Calculated properties

Formula	Symmetry	Functional	Result
monoclinic K5InO4	P2/m	DFT-r2SCAN	density 2.708 g/cm³; mean distance to the nearest neighbour 2.386 Å; lattice constant a 6.601 Å; lattice constant b 3.759 Å; lattice constant c 9.252 Å; β of the conventional cell 91.01 °
rhombohedral Ti3O	R-3c	DFT-r2SCAN	density 4.877 g/cm³; mean distance to the nearest neighbour 2.065 Å; lattice constant a 5.131 Å; lattice constant c 14.30 Å; mean distance from the Ti site to its 2 nearest neighbours 2.065 Å
trigonal SnHfSSe3	P3m1	r²SCAN+D3(BJ)	density 6.294 g/cm³; mean distance to the nearest neighbour 2.647 Å; lattice constant a 3.747 Å; lattice constant c 12.29 Å; mean distance from the Hf site to its 6 nearest neighbours 2.667 Å
Hf2TiSe6	R-3	r²SCAN+D3(BJ)	density 6.721 g/cm³; mean distance to the nearest neighbour 2.595 Å; lattice constant a 6.387 Å; lattice constant c 18.44 Å; mean distance from the Ti site to its 6 nearest neighbours 2.578 Å
ZrTi2S5Se	P3m1	r²SCAN+D3(BJ)	density 3.784 g/cm³; mean distance to the nearest neighbour 2.481 Å; lattice constant a 3.522 Å; lattice constant c 17.41 Å; mean distance from the Ti site to its 6 nearest neighbours 2.469 Å
orthorhombic Ti3Zn2Al	Cmmm	DFT-r2SCAN	density 5.393 g/cm³; mean distance to the nearest neighbour 2.783 Å; lattice constant a 3.980 Å; lattice constant b 11.95 Å; lattice constant c 3.901 Å; mean distance from the Al site to its 12 nearest neighbours 2.798 Å
cubic MgSiF6	Fm-3m	DFT-r2SCAN	density 2.823 g/cm³; mean distance to the nearest neighbour 1.722 Å; lattice constant a 7.315 Å; mean distance from the Mg site to its 6 nearest neighbours 1.971 Å
triclinic ordered ScTe1.75Se0.25	P1	DFT-r2SCAN	density 5.259 g/cm³; mean distance to the nearest neighbour 2.798 Å; lattice constant a 7.133 Å; lattice constant b 7.140 Å; lattice constant c 7.940 Å; mean distance from Se to its nearest neighbour 2.585 Å
LaLuInF7	Amm2	DFT-r2SCAN	density 5.104 g/cm³; mean distance to the nearest neighbour 2.267 Å; lattice constant a 4.379 Å; lattice constant b 7.194 Å; lattice constant c 11.60 Å; mean distance from the La site to its 7 nearest neighbours 2.359 Å
tetragonal SnTiGe2Te2	P4mm	DFT-PBEsol	density 7.173 g/cm³; mean distance to the nearest neighbour 2.857 Å; lattice constant a 3.833 Å; lattice constant c 8.934 Å; mean distance from the Sn site to its 9 nearest neighbours 3.133 Å
orthorhombic Mg5ZrPd3Zn3	Imm2	DFT-PBEsol	density 6.043 g/cm³; mean distance to the nearest neighbour 2.751 Å; lattice constant a 4.550 Å; lattice constant b 13.59 Å; lattice constant c 6.473 Å; mean distance from the Zr site to its 8 nearest neighbours 2.769 Å
MgLaAg2Hg2	P-3m1	DFT-r2SCAN	density 9.296 g/cm³; mean distance to the nearest neighbour 2.920 Å; lattice constant a 4.785 Å; lattice constant c 7.028 Å; mean distance from the Hg site to its 10 nearest neighbours 3.099 Å